When the etch step (*O)2ZrF2 + HF(g) + H2O(g) → (*O)ZrF3···*OH + H2O(g) (HF adding across the Zr-O back bond, with H2O as the proton's relay; once the site has reacted with 1 HF; Zr in place of the reacting Si atom; the site also has a dative bond to *OH) on (101)-oriented α-cristobalite SiO2 with 4.9 single surface silanol groups per square nanometer (1.63 nm² slab model) is calculated with RPBE//r²SCAN+rVV10 (remark: not checked against measurements; a lower adsorbed state, with the proton already passed, may exist), the co-adsorption energy of both molecules before reaction (negative if bound) is -0.85 eV.